First-principles data

- Si(110) slab with H atoms on the remaining surface sites, band of the bend of SiH bonded to three Si (4 modes per cell) at the reacting site after the step SiH2Cl* → SiH* + HCl(g) (at two bonded surface atoms (Si-SiH2Cl and Si-H)), computational cell 1.3 nm² in area: r2SCAN+rVV10 (remark: the product may have lower forms) harmonic wavenumber (intensity-weighted mean) 624 cm-1, harmonic wavenumber with D in place of H 469 cm-1
- α-cristobalite SiO2(101) with 4.9 single silanols per nm², band of the O-H stretch of OH bonded to Si (one mode per cell) at the reacting site after the step O-HfCl3* + NH3 → O-HfCl2(NH2)* + HCl (earlier: HfCl4 binds at O-H and loses Cl as HCl), 1.6 nm² cell: rev-vdW-DF2 (remark: such values missed their lab check in r2SCAN+rVV10; the product may have lower forms) harmonic wavenumber 3680 cm-1
- β-Si<sub>3</sub>N<sub>4</sub>(0001) with NH<sub>2</sub> and NH coverages of 6.0 and 6.0 nm⁻², band of the symmetric N-H stretch of weakly hydrogen-bonded NH2 bonded to Si (4 modes per cell) at the reacting site after the step N-H* + MoF6 → N-MoF5* + HF, computational cell 1.5 nm² in area: DFT-PBEsol (remark: such values missed their lab check in r2SCAN+rVV10; the product may have lower forms) harmonic wavenumber (intensity-weighted mean) 3407 cm-1
- hydroxylated monoclinic HfO2(-111), with 2.3 terminal OH and 2.3 bridging OH per nm², gain peak (mostly the O-H stretch of hydrogen-bonded OH bonded to two Hf; the 3rd highest in wavenumber of 3 such) in the infrared difference spectrum (after less before, reacting groups only, field normal to the surface, 20 cm-1 line width) of the step (O)2HfCl2* + H2O → (O)2HfCl(OH)* + HCl (earlier: HfCl4 binds at O-H and loses Cl as HCl, then the grafted group loses Cl as HCl to another O-H), 1.3 nm² cell: r2SCAN+rVV10 (remark: such values missed their lab check in r2SCAN+rVV10; the product may have lower forms) harmonic wavenumber 3115 cm-1
- 4H-SiC, pair made of carbon on the silicon site and interstitial carbon (C<sub>Si</sub>–C<sub>i</sub>), 4H polytype, charge -1, Cs symmetry, local vibrational mode: the highest of 2, shared by the defect's C and C: PBEsol at r2SCAN's lattice harmonic wavenumber 1324 cm-1
- gaseous NbH2⁻, quintet, anion of: niobium dihydride: ωB97X-D3(BJ) harmonic wavenumber (mode 1 of 3 in ascending order) 445 cm-1, harmonic wavenumber (mode 2 of 3 in ascending order) 1377 cm-1, harmonic wavenumber (mode 3 of 3 in ascending order) 1460 cm-1